A Zn atom (bonded to 3 O and 1 H; to 3 O without the defect; 1.78 Å from the defect) at an O vacancy holding one H (charge -1; as H on metal; the missing O was bonded to 2 Ga and 1 Zn; nearest metals Ga at 1.5 Å, Ga at 1.7 Å, Zn at 2.1 Å, Zn at 3.2 Å and Zn at 3.4 Å) in In-Ga-Zn oxide (amorphous, 1:1:2 metal atomic ratio) was studied in r2SCAN meta-GGA (remark: such values missed their lab check; a learned potential made the glass; metals trap two of the electrons, and in HSE06 such forms are almost never as stable as charge +1), where its quadrupole coupling C_Q of ⁶⁷Zn equals 36.2 MHz and its field-gradient asymmetry η equals 0.12. Within LAK on r2SCAN geometries, a Zn atom (bonded to 5 O; to 4 O without the defect; 3.74 Å from the defect) at interstitial H (charge -1; as H on metal; nearest metals Zn at 1.6 Å, Zn at 1.7 Å, Zn at 2.0 Å, Zn at 2.7 Å and Zn at 3.4 Å) in amorphous Ga-Zn oxide (Ga:Zn = 1:2) (remark: such values missed their lab check; a learned potential made the glass; usually not the lowest form at this charge) is found to have a quadrupole coupling C_Q of ⁶⁷Zn of 10.4 MHz. Within r2SCAN meta-GGA, a Zn atom (bonded to 3 O; 3.96 Å from the defect) at an O vacancy (charge +2; the missing O was bonded to 2 Ga and 1 Zn; nearest metals Ga at 2.7 Å, Ga at 3.2 Å, Ga at 3.3 Å, Zn at 3.4 Å and Ga at 3.5 Å) in amorphous gallium-zinc oxide (1:1 Ga:Zn) (remark: such values missed their lab check; a learned potential made the glass; includes a lasting rearrangement of the glass) is found to have a quadrupole coupling C_Q of ⁶⁷Zn of 48.1 MHz and a field-gradient asymmetry η of 0.83. A Zn atom (bonded to 4 O; 3.86 Å from the defect) at an O vacancy holding one H (charge +1; as H on metal; the missing O was bonded to 2 Ga and 2 Zn; nearest metals Zn at 1.7 Å, Ga at 1.9 Å, Ga at 2.3 Å, Zn at 2.4 Å and Ga at 3.4 Å) in amorphous In-Ga-Zn oxide (In:Ga:Zn = 1:3:2) was studied in LAK on r2SCAN geometries (remark: such values missed their lab check; a learned potential made the glass), where its quadrupole coupling C_Q of ⁶⁷Zn equals 37.3 MHz. Within LAK on r2SCAN geometries, a Zn atom (bonded to 4 O at 1.90 to 2.20 Å) in amorphous gallium-zinc oxide (1:5 Ga:Zn) (quenched structure 7, no defects) (remark: such values missed their lab check; a learned potential made the glass) is found to have a quadrupole coupling C_Q of ⁶⁷Zn of -33.5 MHz. A Zn atom (bonded to 5 O; to 4 O without the defect; 3.92 Å from the defect) at an O vacancy with one H 2.0 Å away (charge -1; as H on metal; the missing O was bonded to 2 Ga and 2 Zn; the metals nearest to the vacant site are Ga at 1.5 Å, Zn at 1.6 Å, Ga at 2.0 Å, Zn at 2.7 Å and Zn at 2.8 Å) in amorphous Ga-Zn oxide (Ga:Zn = 2:1) was studied in LAK on r2SCAN geometries (remark: such values missed their lab check; a learned potential made the glass; metals trap two of the electrons), where its quadrupole coupling C_Q of ⁶⁷Zn equals 25.8 MHz. Within HSE06 on r2SCAN geometries, a Zn atom (bonded to 3 O and 1 H; to 4 O without the defect; 1.73 Å from the defect) at an O vacancy holding two H (charge 0; as two H on metals; the missing O was bonded to 2 In and 2 Zn; nearest metals In at 2.1 Å, Zn at 2.2 Å, Zn at 2.4 Å, In at 2.8 Å and Zn at 3.0 Å) in amorphous indium-zinc oxide (1:2 In:Zn) (remark: such values missed their lab check; a learned potential made the glass; includes a lasting rearrangement of the glass) is found to have a quadrupole coupling C_Q of ⁶⁷Zn of -16.0 MHz. Within LAK on r2SCAN geometries, a Zn atom (with a share of the trapped electrons; neighbours O at 1.92, 1.95 and 2.33 Å; nearest metal In at 2.51 Å; 2.68 Å from the defect) at interstitial H (charge -1; as a hydroxyl; nearest metals Zn at 2.5 Å, Zn at 2.6 Å, Zn at 2.7 Å, Zn at 2.7 Å and In at 2.9 Å) in amorphous In-Zn oxide (In:Zn = 1:3) (remark: such values missed their lab check; a learned potential made the glass; it may ionize in a larger cell; metals trap two of the electrons, and in HSE06 such forms are almost never as stable as charge +1; includes a lasting rearrangement of the glass) is found to have a quadrupole coupling C_Q of ⁶⁷Zn of 31.5 MHz and a field-gradient asymmetry η of 0.43. A Zn atom (neighbours O at 1.92, 2.00 and 2.45 Å; H at 1.61 Å; nearest metal Zn at 2.75 Å; 1.61 Å from the defect) at an O vacancy with one H 2.5 Å away (charge -1; as H on metal; the missing O was bonded to 1 Ga and 2 Zn; the metals nearest to the vacant site are Zn at 1.3 Å, Ga at 1.7 Å, Ga at 2.8 Å, Zn at 2.9 Å and Zn at 3.4 Å) in In-Ga-Zn oxide (amorphous, 1:3:6 metal atomic ratio) was studied in r2SCAN meta-GGA (remark: such values missed their lab check; a learned potential made the glass; metals trap two of the electrons, and in HSE06 such forms are almost never as stable as charge +1), where its quadrupole coupling C_Q of ⁶⁷Zn equals 33.9 MHz and its field-gradient asymmetry η equals 0.58. A Zn atom (neighbours O at 1.90, 1.94 and 2.14 Å; H at 1.62 Å; nearest metal Ga at 3.05 Å; 1.62 Å from the defect) at interstitial H (charge -1; as H on metal; nearest metals Zn at 1.6 Å, In at 1.9 Å, Zn at 2.5 Å, Ga at 3.5 Å and Ga at 3.5 Å) in amorphous form of InGaZnO4 was studied in HSE06 on r2SCAN geometries (remark: such values missed their lab check; a learned potential made the glass; usually not the lowest form at this charge), where its quadrupole coupling C_Q of ⁶⁷Zn equals 29.3 MHz and its field-gradient asymmetry η equals 0.61. Within LAK on r2SCAN geometries, a Zn atom (neighbours O at 1.93, 1.96 and 2.01 Å; H at 1.75 Å; nearest metal Zn at 2.85 Å; 1.75 Å from the defect) at an O vacancy holding one H (charge +1; as H on metal; the missing O was bonded to 2 In and 2 Zn; nearest metals Zn at 2.0 Å, Zn at 2.0 Å, In at 2.2 Å, In at 2.9 Å and Zn at 3.2 Å) in amorphous In-Zn oxide (In:Zn = 1:5) (remark: such values missed their lab check; a learned potential made the glass) is found to have a quadrupole coupling C_Q of ⁶⁷Zn of 7.5 MHz and a field-gradient asymmetry η of 0.61. A Zn atom (bonded to 4 O; 3.90 Å from the defect) at interstitial H (charge -1; as a hydroxyl; nearest metals In at 2.5 Å, Zn at 2.6 Å, In at 2.7 Å, In at 2.7 Å and Zn at 2.8 Å) in In-Ga-Zn oxide (amorphous, 1:2:1 metal atomic ratio) was studied in LAK on r2SCAN geometries (remark: such values missed their lab check; a learned potential made the glass; it may ionize in a larger cell; metals trap two of the electrons, and in HSE06 such forms are almost never as stable as charge +1; includes a lasting rearrangement of the glass), where its quadrupole coupling C_Q of ⁶⁷Zn equals 21.1 MHz. Within r2SCAN with semicore states, a Zn atom (bonded to 4 O at 1.97 to 2.01 Å) in In-Ga-Zn oxide (amorphous, 3:2:1 metal atomic ratio) (quenched structure 7, no defects) (remark: such values missed their lab check; a learned potential made the glass; the sign means little, as η is near 1) is found to have a quadrupole coupling C_Q of ⁶⁷Zn of -17.8 MHz. A Zn atom (neighbours O at 2.08, 2.09, 2.13, 2.27 and 2.33 Å; H at 1.73 Å; nearest metal In at 2.88 Å; 1.73 Å from the defect) at two interstitial H from a split H2 (charge 0; as one H on metal and a hydroxyl; the metals nearest to either H are Zn at 1.7 Å, Zn at 2.0 Å, In at 2.5 Å, In at 2.6 Å and In at 2.6 Å) in In-Ga-Zn oxide (amorphous, 5:1:3 metal atomic ratio) was studied in LAK on r2SCAN geometries (remark: such values missed their lab check; a learned potential made the glass), where its quadrupole coupling C_Q of ⁶⁷Zn equals -13.0 MHz and its field-gradient asymmetry η equals 0.28. Within LAK on r2SCAN geometries, a Zn atom (bonded to 4 O; 3.85 Å from the defect) at an O vacancy holding two H (charge 0; as two H on metals; the missing O was bonded to 3 In and 1 Zn; nearest metals Zn at 1.9 Å, In at 2.1 Å, In at 2.2 Å, In at 2.8 Å and In at 3.0 Å) in amorphous indium-zinc oxide (1:1 In:Zn) (remark: such values missed their lab check; a learned potential made the glass; the sign means little, as η is near 1) is found to have a quadrupole coupling C_Q of ⁶⁷Zn of -17.5 MHz. A Zn atom (bonded to 5 O; to 4 O without the defect; 3.43 Å from the defect) at an O vacancy with one H 2.9 Å away (charge -1; as H on metal; the missing O was bonded to 2 In and 2 Ga; the metals nearest to the vacant site are Zn at 0.9 Å, In at 2.2 Å, In at 2.4 Å, Ga at 2.6 Å and Zn at 3.4 Å) in In-Ga-Zn oxide (amorphous, 2:3:1 metal atomic ratio) was studied in r2SCAN meta-GGA (remark: such values missed their lab check; a learned potential made the glass; metals trap two of the electrons, and in HSE06 such forms are almost never as stable as charge +1), where its quadrupole coupling C_Q of ⁶⁷Zn equals -23.4 MHz and its field-gradient asymmetry η equals 0.65. Within HSE06 on r2SCAN geometries, a Zn atom (bonded to 4 O; 3.94 Å from the defect) at an O vacancy (charge 0; the missing O was bonded to 1 In, 1 Ga and 2 Zn; nearest metals Zn at 1.6 Å, Zn at 1.6 Å, In at 2.0 Å, Ga at 2.3 Å and Zn at 3.3 Å) in In-Ga-Zn oxide (amorphous, 2:1:3 metal atomic ratio) (remark: such values missed their lab check; a learned potential made the glass) is found to have a quadrupole coupling C_Q of ⁶⁷Zn of 21.8 MHz. A Zn atom (bonded to 4 O; 3.48 Å from the defect) at an O vacancy (charge +2; the missing O was bonded to 2 In, 1 Ga and 1 Zn; nearest metals In at 2.1 Å, Ga at 2.4 Å, In at 2.7 Å, Zn at 2.7 Å and In at 3.5 Å) in In-Ga-Zn oxide (amorphous, 2:1:1 metal atomic ratio) was studied in HSE06 on r2SCAN geometries (remark: such values missed their lab check; a learned potential made the glass), where its quadrupole coupling C_Q of ⁶⁷Zn equals -19.7 MHz. A Zn atom (bonded to 4 O; 2.92 Å from the defect) at interstitial H (charge -1; as H on metal; nearest metals In at 1.8 Å, Zn at 2.0 Å, Ga at 2.7 Å, In at 2.8 Å and Zn at 2.9 Å) in amorphous In-Ga-Zn oxide (In:Ga:Zn = 3:1:2) was studied in LAK on r2SCAN geometries (remark: such values missed their lab check; a learned potential made the glass; usually not the lowest form at this charge; includes a lasting rearrangement of the glass; the sign means little, as η is near 1), where its quadrupole coupling C_Q of ⁶⁷Zn equals -21.6 MHz. A Zn atom (bonded to 4 O; 2.86 Å from the defect) at interstitial H (charge -1; as H on metal; nearest metals Ga at 1.6 Å, Zn at 2.4 Å, Ga at 2.8 Å, Zn at 2.9 Å and Ga at 3.0 Å) in amorphous In-Ga-Zn oxide (In:Ga:Zn = 1:4:1) was studied in HSE06 on r2SCAN geometries (remark: such values missed their lab check; a learned potential made the glass; usually not the lowest form at this charge), where its quadrupole coupling C_Q of ⁶⁷Zn equals 20.8 MHz. A Zn atom (bonded to 4 O; 3.00 Å from the defect) at an O vacancy holding two H (charge 0; as two H on metals; the missing O was bonded to 3 In; nearest metals In at 2.0 Å, In at 2.1 Å, In at 2.2 Å, In at 3.3 Å and Zn at 3.3 Å) in amorphous In-Zn oxide (In:Zn = 5:1) was studied in LAK on r2SCAN geometries (remark: such values missed their lab check; a learned potential made the glass), where its quadrupole coupling C_Q of ⁶⁷Zn equals -13.0 MHz. A Zn atom (bonded to 4 O; 3.98 Å from the defect) at an O vacancy with one H 3.3 Å away (charge -1; as H on metal; the missing O was bonded to 3 In and 1 Zn; the metals nearest to the vacant site are In at 1.8 Å, In at 1.9 Å, In at 2.0 Å, In at 3.4 Å and In at 3.5 Å) in amorphous In-Zn oxide (In:Zn = 2:1) was studied in LAK on r2SCAN geometries (remark: such values missed their lab check; a learned potential made the glass; metals trap two of the electrons, and in HSE06 such forms are almost never as stable as charge +1), where its quadrupole coupling C_Q of ⁶⁷Zn equals 22.0 MHz.